Simulation summary

Q: What does DFT-r2SCAN give for orthorhombic zirconium ruthenium phosphide?
A: The absorption cross section per particle volume (C$_{abs}$/V) for a small sphere immersed in water, 400 to 700 nm is 11 μm²/μm³ and the absorption cross section per particle volume (C$_{abs}$/V) for a small sphere immersed in water, 700 to 1350 nm is 3.2 μm²/μm³.

Q: What does DFT-r2SCAN give for L11 CoPt in R$\bar{3}$m?
A: The absorption cross section per particle volume (C$_{abs}$/V) for a small sphere immersed in water, 400 to 700 nm is 12 μm²/μm³ and the absorption cross section per particle volume (C$_{abs}$/V) for a small sphere immersed in water, 700 to 1350 nm is 3.3 μm²/μm³.

Q: What does DFT-r2SCAN give for Pt3Sn2 in Cmcm?
A: The absorption cross section per particle volume (C$_{abs}$/V) for a small sphere immersed in water, 400 to 700 nm is 15 μm²/μm³ and the absorption cross section per particle volume (C$_{abs}$/V) for a small sphere immersed in water, 700 to 1350 nm is 5.3 μm²/μm³.

Q: What does DFT-r2SCAN give for Pd6Ga2As in P-62m?
A: The absorption cross section per particle volume (C$_{abs}$/V) for a small sphere immersed in water, 400 to 700 nm is 17 μm²/μm³ and the absorption cross section per particle volume (C$_{abs}$/V) for a small sphere immersed in water, 700 to 1350 nm is 6.9 μm²/μm³.

Q: What does DFT-r2SCAN give for La$_2$Ni$_4$InGe$_3$ in P$\bar{4}$m2?
A: The absorption cross section per particle volume (C$_{abs}$/V) for a small sphere immersed in water, 400 to 700 nm is 21 μm²/μm³ and the absorption cross section per particle volume (C$_{abs}$/V) for a small sphere immersed in water, 700 to 1350 nm is 7.5 μm²/μm³.

Q: What does r2SCAN+U give for Sr$_2$NiNbO$_6$ in I4/m?
A: The absorption cross section per particle volume (C$_{abs}$/V) for a small sphere immersed in water, 400 to 700 nm is 5.3 μm²/μm³ and the absorption cross section per particle volume (C$_{abs}$/V) for a small sphere immersed in water, 700 to 1350 nm is 7.9 μm²/μm³.

Task: estimate the DFT-r2SCAN result for Ba$_2$LaIr in R3m.
Answer: absorption cross section per particle volume (C$_{abs}$/V) for a small sphere immersed in water, 400 to 700 nm 23 μm²/μm³ and absorption cross section per particle volume (C$_{abs}$/V) for a small sphere immersed in water, 700 to 1350 nm 8.8 μm²/μm³

Q: What does DFT-r2SCAN give for Pt$_5$Sb$_2$ in Cmcm?
A: The absorption cross section per particle volume (C$_{abs}$/V) for a small sphere immersed in water, 400 to 700 nm is 14 μm²/μm³ and the absorption cross section per particle volume (C$_{abs}$/V) for a small sphere immersed in water, 700 to 1350 nm is 4.2 μm²/μm³.

Q: What does DFT-r2SCAN give for La$_2$Mg$_4$RuCu in Amm2?
A: The absorption cross section per particle volume (C$_{abs}$/V) for a small sphere immersed in water, 400 to 700 nm is 21 μm²/μm³ and the absorption cross section per particle volume (C$_{abs}$/V) for a small sphere immersed in water, 700 to 1350 nm is 5.6 μm²/μm³.

Q: What does DFT-r2SCAN give for YHf$_2$N$_3$ in Immm?
A: The absorption cross section per particle volume (C$_{abs}$/V) for a small sphere immersed in water, 400 to 700 nm is 59 μm²/μm³ and the absorption cross section per particle volume (C$_{abs}$/V) for a small sphere immersed in water, 700 to 1350 nm is 1.2 μm²/μm³.

Q: What does DFT-r2SCAN give for BaPd$_5$Al$_2$ in Immm?
A: The absorption cross section per particle volume (C$_{abs}$/V) for a small sphere immersed in water, 400 to 700 nm is 16 μm²/μm³ and the absorption cross section per particle volume (C$_{abs}$/V) for a small sphere immersed in water, 700 to 1350 nm is 5.7 μm²/μm³.

Task: estimate the DFT-r2SCAN result for MgPd$_2$Au$_5$ in Pbam.
Answer: absorption cross section per particle volume (C$_{abs}$/V) for a small sphere immersed in water, 400 to 700 nm 22 μm²/μm³ and absorption cross section per particle volume (C$_{abs}$/V) for a small sphere immersed in water, 700 to 1350 nm 4.0 μm²/μm³

Task: estimate the DFT-r2SCAN result for dicopper trioxide in Cmmm.
Answer: absorption cross section per particle volume (C$_{abs}$/V) for a small sphere immersed in water, 400 to 700 nm 23 μm²/μm³ and absorption cross section per particle volume (C$_{abs}$/V) for a small sphere immersed in water, 700 to 1350 nm 7.5 μm²/μm³

Task: estimate the DFT-r2SCAN result for Mg$_4$Ag$_5$Ga$_2$ in P2/m.
Answer: absorption cross section per particle volume (C$_{abs}$/V) for a small sphere immersed in water, 400 to 700 nm 9.8 μm²/μm³ and absorption cross section per particle volume (C$_{abs}$/V) for a small sphere immersed in water, 700 to 1350 nm 2.8 μm²/μm³

Task: estimate the DFT-r2SCAN result for Li$_3$AgHg in C2/c.
Answer: absorption cross section per particle volume (C$_{abs}$/V) for a small sphere immersed in water, 400 to 700 nm 25 μm²/μm³ and absorption cross section per particle volume (C$_{abs}$/V) for a small sphere immersed in water, 700 to 1350 nm 2.6 μm²/μm³

Task: estimate the DFT-r2SCAN result for Zr5Rh4Zn in P4/mmm.
Answer: absorption cross section per particle volume (C$_{abs}$/V) for a small sphere immersed in water, 400 to 700 nm 18 μm²/μm³ and absorption cross section per particle volume (C$_{abs}$/V) for a small sphere immersed in water, 700 to 1350 nm 5.2 μm²/μm³

Task: estimate the DFT-r2SCAN result for Sc$_2$ZrZn$_5$ in I4/mmm.
Answer: absorption cross section per particle volume (C$_{abs}$/V) for a small sphere immersed in water, 400 to 700 nm 14 μm²/μm³ and absorption cross section per particle volume (C$_{abs}$/V) for a small sphere immersed in water, 700 to 1350 nm 5.5 μm²/μm³

Q: What does DFT-r2SCAN give for LaPd$_6$Zn in P4/mmm?
A: The absorption cross section per particle volume (C$_{abs}$/V) for a small sphere immersed in water, 400 to 700 nm is 13 μm²/μm³ and the absorption cross section per particle volume (C$_{abs}$/V) for a small sphere immersed in water, 700 to 1350 nm is 5.1 μm²/μm³.

Task: estimate the r2SCAN+rVV10 result for La$_6$PSe$_2$S$_3$ in C2/m.
Answer: absorption cross section per particle volume (C$_{abs}$/V) for a small sphere immersed in water, 400 to 700 nm 23 μm²/μm³ and absorption cross section per particle volume (C$_{abs}$/V) for a small sphere immersed in water, 700 to 1350 nm 26 μm²/μm³

Task: estimate the DFT-r2SCAN result for BaNiSi$_3$ in Cmcm.
Answer: absorption cross section per particle volume (C$_{abs}$/V) for a small sphere immersed in water, 400 to 700 nm 14 μm²/μm³ and absorption cross section per particle volume (C$_{abs}$/V) for a small sphere immersed in water, 700 to 1350 nm 5.0 μm²/μm³

Task: estimate the DFT-r2SCAN result for TaMnRuAl in P4mm.
Answer: absorption cross section per particle volume (C$_{abs}$/V) for a small sphere immersed in water, 400 to 700 nm 11 μm²/μm³ and absorption cross section per particle volume (C$_{abs}$/V) for a small sphere immersed in water, 700 to 1350 nm 4.2 μm²/μm³

Task: estimate the DFT-r2SCAN result for Zr$_4$NbC$_4$ in I4/m.
Answer: absorption cross section per particle volume (C$_{abs}$/V) for a small sphere immersed in water, 400 to 700 nm 15 μm²/μm³ and absorption cross section per particle volume (C$_{abs}$/V) for a small sphere immersed in water, 700 to 1350 nm 7.3 μm²/μm³

Q: What does DFT-r2SCAN give for Fe$_2$ZrGe in Fm$\bar{3}$m?
A: The absorption cross section per particle volume (C$_{abs}$/V) for a small sphere immersed in water, 400 to 700 nm is 11 μm²/μm³ and the absorption cross section per particle volume (C$_{abs}$/V) for a small sphere immersed in water, 700 to 1350 nm is 5.1 μm²/μm³.

Q: What does DFT-r2SCAN give for Pt$_2$GaBi in P2$_1$/m?
A: The absorption cross section per particle volume (C$_{abs}$/V) for a small sphere immersed in water, 400 to 700 nm is 16 μm²/μm³ and the absorption cross section per particle volume (C$_{abs}$/V) for a small sphere immersed in water, 700 to 1350 nm is 3.9 μm²/μm³.

Task: estimate the DFT-r2SCAN result for HfTi4Ni in P4/mmm.
Answer: absorption cross section per particle volume (C$_{abs}$/V) for a small sphere immersed in water, 400 to 700 nm 16 μm²/μm³ and absorption cross section per particle volume (C$_{abs}$/V) for a small sphere immersed in water, 700 to 1350 nm 4.0 μm²/μm³

Q: What does DFT-r2SCAN give for Y$_2$NiPtGa$_4$ in Amm2?
A: The absorption cross section per particle volume (C$_{abs}$/V) for a small sphere immersed in water, 400 to 700 nm is 15 μm²/μm³ and the absorption cross section per particle volume (C$_{abs}$/V) for a small sphere immersed in water, 700 to 1350 nm is 5.4 μm²/μm³.

Task: estimate the DFT-r2SCAN result for CoNi$_5$Zn$_4$ in P4/mmm.
Answer: absorption cross section per particle volume (C$_{abs}$/V) for a small sphere immersed in water, 400 to 700 nm 22 μm²/μm³ and absorption cross section per particle volume (C$_{abs}$/V) for a small sphere immersed in water, 700 to 1350 nm 4.1 μm²/μm³

Q: What does DFT-r2SCAN give for YbH2 in P63/mmc?
A: The absorption cross section per particle volume (C$_{abs}$/V) for a small sphere immersed in water, 400 to 700 nm is 25 μm²/μm³ and the absorption cross section per particle volume (C$_{abs}$/V) for a small sphere immersed in water, 700 to 1350 nm is 7.6 μm²/μm³.

Q: What does DFT-r2SCAN give for SrAu$_2$ZnGe in Imm2?
A: The absorption cross section per particle volume (C$_{abs}$/V) for a small sphere immersed in water, 400 to 700 nm is 17 μm²/μm³ and the absorption cross section per particle volume (C$_{abs}$/V) for a small sphere immersed in water, 700 to 1350 nm is 5.2 μm²/μm³.

Q: What does DFT-r2SCAN give for SrMgRh in P$\bar{6}$2m?
A: The absorption cross section per particle volume (C$_{abs}$/V) for a small sphere immersed in water, 400 to 700 nm is 21 μm²/μm³ and the absorption cross section per particle volume (C$_{abs}$/V) for a small sphere immersed in water, 700 to 1350 nm is 5.4 μm²/μm³.

Task: estimate the DFT-r2SCAN result for MnFeZn2 in I4/mmm.
Answer: absorption cross section per particle volume (C$_{abs}$/V) for a small sphere immersed in water, 400 to 700 nm 20 μm²/μm³ and absorption cross section per particle volume (C$_{abs}$/V) for a small sphere immersed in water, 700 to 1350 nm 6.6 μm²/μm³

Q: What does DFT-r2SCAN give for YSc$_4$S$_5$ in Immm?
A: The absorption cross section per particle volume (C$_{abs}$/V) for a small sphere immersed in water, 400 to 700 nm is 59 μm²/μm³ and the absorption cross section per particle volume (C$_{abs}$/V) for a small sphere immersed in water, 700 to 1350 nm is 3.4 μm²/μm³.